LAK on r²SCAN geometries predicts that 0.781 at.% Pb-substituted Si (Fd-3m, impurity density 3.9×10²⁰ cm⁻³) (regularly spaced neutral dopants, constrained to the pristine r2SCAN cell, no SO coupling) (remark: not checked against measurements) has a number of free carriers per dopant in the host's bands of 0.00.

binary-encounter-Bethe (BEB) theory on Hartree-Fock orbitals with an ωB97M-V threshold predicts that gaseous GaCp3 (name: tris(cyclopentadienyl)gallium) (remark: not checked against measurements) has an electron energy at the peak of the ionization cross section of 72 eV.

rev-vdW-DF2 predicts that an antiparallel bilayer of CdCl2 on HfSe2 in AbC CbA stacking (sites lettered from the bottom, anions in capitals, strained to a common lattice) (remark: not checked against measurements) has an electrostatic potential step (vacuum above minus below) of 68.6 mV.

r²SCAN+rVV10 predicts that the band of the symmetric Hf-O stretch of OH bonded to two Hf (mixed with the bend of OH bonded to two Hf; Hf-O stretch of OH bonded to two Hf; 2 modes per cell) at the reacting site after the step O-H* + HfBr4 → O-HfBr3* + HBr on hydroxylated m-HfO<sub>2</sub>(-111) with 2.3 terminal and 2.3 bridging OH groups per nm² (simulation cell of 1.3 nm²) (remark: such values missed their lab check in r2SCAN+rVV10; the product may have lower forms; less sure, as it couples to atoms that were held) has a harmonic wavenumber of the band's lowest mode of 487 cm-1 and a harmonic wavenumber of the band's highest mode of 491 cm-1.

r2SCAN gives S at the coincidence-site interface formed by joining Mo(110) to Ti(0001) (1.05 nm² of interface per solute atom, supercell with 15:14 surface cells, rotation angle 0.4°, in-plane strains in Ti of 1.4% and -0.6%) (remark: this method missed its lab check; an idealized interface, with no sites tried inside the Ti; the partner has distorted; a lower, rearranged form isn't counted; the host has moments that may be an artifact) a Rice-Wang change in the work of separation per solute atom (negative if embrittling) (solute on the Mo fracture surface) of -0.87 eV and a change in the work of separation per area (solute on the Mo fracture surface) of -0.13 J/m².

transition-state theory on HSE06-D3(BJ)//r²SCAN+rVV10 gives the etch step (*Ge)2(*GeH)Ge(OH) + HBr(g) → (*Ge)2GeBr(OH) + *GeH2 (HBr breaking the Ge-Ge dimer bond) on dimerized Ge(100)-(2×1) with one OH at the same end of every dimer in the row and one H at the opposite end (reacting Ge with initial Ge–O 1.80 Å and Ge–Ge 2.44, 2.45, 2.51 Å, 2.51 Å bond cleaved, 1.28 nm² supercell) (remark: r2SCAN+rVV10 missed its lab check on barriers; a higher saddle may lie on the way) a log10 of the rate of crossing the barrier in s⁻¹ (from the gas at 1 Torr, per free site, 250 °C) of -4.7 and a log10 of the rate of crossing the barrier in s⁻¹ (from the gas at 1 Torr, per free site, 600 °C) of -1.7.

HSE06 on r²SCAN geometries predicts that an O atom (bonded to 2 In and 2 Zn; 3.10 Å from the defect) at an O vacancy with one H 3.9 Å away (charge -1; as H on metal; the missing O was bonded to 2 Ga and 1 Zn; the metals nearest to the vacant site are Ga at 1.3 Å, Ga at 2.1 Å, In at 2.1 Å, Ga at 3.3 Å and Ga at 3.4 Å) in a-InGaZnO (In:Ga:Zn = 1:2:1) (remark: such values missed their lab check; a learned potential made the glass; metals trap two of the electrons, and in HSE06 such forms are almost never as stable as charge +1) has a quadrupole coupling C_Q of ¹⁷O of 4.26 MHz.

PBEsol gives the band of the O-H stretch of OH bonded to Si (one mode per cell) at the reacting site after the step O-H* + MoCl5 → O-MoCl4* + HCl on hydroxylated (101) face of α-cristobalite SiO<sub>2</sub> with 4.9 OH nm⁻² present as single silanols (simulation cell of 1.6 nm²) (remark: the product may have lower forms) a mean length of the stretching bonds of 0.972 Å.